r2SCAN predicts that zinc-blende aluminium nitride has a total energy per atom referenced to the wurtzite (B4) structure of 24.08 meV per atom.
PET-OMat-S+D3(BJ) (machine-learned potential) predicts that ordered In₀.₂₅Ga₀.₇₅Te₀.₅Se₀.₅ (space group P3m1) (remark: without LO-TO splitting) has a top zone-centre optical mode of 278 cm⁻¹.